GGA-PBEsol gives RbAu₂PS₄ (space group I222) a transverse speed of sound in a polycrystal of 1.162 km/s and an elastic Debye temperature of 132.3 K. GGA-PBEsol predicts that Cs₃Rb₃Au₂Br₄ (space group C2/m) has a transverse speed of sound in a polycrystal of 1.141 km/s and an elastic Debye temperature of 108.1 K. GGA-PBEsol gives GeBiF5 (space group C2/c) a transverse speed of sound in a polycrystal of 1.428 km/s and an elastic Debye temperature of 177.2 K. HISS+SOC gives Ra₃BaO₄ (space group Cmmm) a transverse speed of sound in a polycrystal of 2.088 km/s and an elastic Debye temperature of 245.9 K. GGA-PBEsol predicts that NiGa₂Se₄ (space group P4̄2m) has a transverse speed of sound in a polycrystal of 1.932 km/s and an elastic Debye temperature of 228.0 K. MACE-MPA-0 (machine-learned potential) predicts that Y₆InBiCO (space group F4̄3m) has a transverse speed of sound in a polycrystal of 2.517 km/s and an elastic Debye temperature of 293.1 K. PET-OMat-S (machine-learned potential) gives Cu₂GaAlSe₃S (space group P1) a transverse speed of sound in a polycrystal of 2.485 km/s and an elastic Debye temperature of 297.7 K. GGA-PBEsol predicts that W₃GeO₈ (space group Immm) has a transverse speed of sound in a polycrystal of 3.225 km/s and an elastic Debye temperature of 488.5 K. HSE predicts that SrMgLa₂ (space group Pmm2) has a transverse speed of sound in a polycrystal of 1.534 km/s and an elastic Debye temperature of 151.2 K. r²SCAN gives YTeF (space group Cmcm) a transverse speed of sound in a polycrystal of 2.193 km/s and an elastic Debye temperature of 249.3 K. PET-OMat-S (machine-learned potential) gives RbMgAsBr3Cl3 (space group P1) a transverse speed of sound in a polycrystal of 1.413 km/s and an elastic Debye temperature of 146.2 K. PET-OMAD-S (machine-learned potential) gives ReOs (space group Pmma) a transverse speed of sound in a polycrystal of 2.927 km/s and an elastic Debye temperature of 400.9 K. GGA-PBEsol predicts that MgCdHgZnSe₄ (space group Pm) has a transverse speed of sound in a polycrystal of 1.739 km/s and an elastic Debye temperature of 196.0 K. GGA-PBEsol predicts that BeZnTe₂ (space group Pmn2₁) has a transverse speed of sound in a polycrystal of 2.376 km/s and an elastic Debye temperature of 269.6 K. GGA-PBEsol gives LaYPt₂ (space group Amm2) a transverse speed of sound in a polycrystal of 1.668 km/s and an elastic Debye temperature of 196.9 K. MEAM (force field) predicts that Co4MnFe3 (space group Im-3m) has a transverse speed of sound in a polycrystal of 3.002 km/s and an elastic Debye temperature of 443.4 K. r²SCAN gives CaCdV2O7 (space group C2) a transverse speed of sound in a polycrystal of 2.826 km/s and an elastic Debye temperature of 387.6 K. GGA-PBEsol predicts that KLiTl₂O₂ (space group Cm) has a transverse speed of sound in a polycrystal of 1.352 km/s and an elastic Debye temperature of 162.4 K. HSE gives Co₂FeZn (space group P4/mmm) (remark: doubtful: it relaxed to a cell whose proportions differ from the given one's by over 8%) a transverse speed of sound in a polycrystal of 2.673 km/s and an elastic Debye temperature of 383.9 K. PET-OMat-S (machine-learned potential) predicts that Na₂Au₂Ba₂TeSe₃ (space group P1) has a transverse speed of sound in a polycrystal of 1.326 km/s and an elastic Debye temperature of 138.8 K. r²SCAN predicts that CdSnPAs (space group I2₁2₁2₁) has a transverse speed of sound in a polycrystal of 2.348 km/s and an elastic Debye temperature of 260.4 K. GGA-PBEsol gives Rb₂LuGaBrCl₅ (space group P1) a transverse speed of sound in a polycrystal of 1.150 km/s and an elastic Debye temperature of 123.0 K. SevenNet-l3i5 (machine-learned potential) gives Mg₂ZnCdTe₄ (space group Pm) a transverse speed of sound in a polycrystal of 1.678 km/s and an elastic Debye temperature of 173.5 K. r²SCAN predicts that SrNa2SiS3Se (space group Cm) has a transverse speed of sound in a polycrystal of 2.543 km/s and an elastic Debye temperature of 294.0 K. GGA-PBEsol predicts that Na₃LiZn₂Ge₂Se₈ (space group P1) has a transverse speed of sound in a polycrystal of 1.510 km/s and an elastic Debye temperature of 170.8 K. PET-MAD-S 1.6 (machine-learned potential) predicts that ZrTi₇C₂N₂ (space group Imm2) has a transverse speed of sound in a polycrystal of 4.166 km/s and an elastic Debye temperature of 586.8 K. PET-OMat-S (machine-learned potential) gives Ca₃LaFe₄C₄ (space group I4mm) a transverse speed of sound in a polycrystal of 3.320 km/s and an elastic Debye temperature of 426.5 K. SevenNet-0 (machine-learned potential) predicts that BaPbSn₂F₈ (space group Imm2) has a transverse speed of sound in a polycrystal of 1.699 km/s and an elastic Debye temperature of 211.9 K. GGA-PBEsol gives BaLaCoO₄ (space group I4mm) a transverse speed of sound in a polycrystal of 2.890 km/s and an elastic Debye temperature of 400.9 K. PET-MAD-S 1.6 (machine-learned potential) predicts that ordered Zr₂Se₀.₅S₀.₅ (space group C2/m) has a transverse speed of sound in a polycrystal of 2.690 km/s and an elastic Debye temperature of 323.5 K. MACE-MPA-0 (machine-learned potential) predicts that AgAlGeSe₃S (space group P1) has a transverse speed of sound in a polycrystal of 1.837 km/s and an elastic Debye temperature of 207.6 K. Stillinger-Weber (force field) predicts that Zn5Se2S2Te (space group Imm2) has a transverse speed of sound in a polycrystal of 2.606 km/s and an elastic Debye temperature of 306.2 K.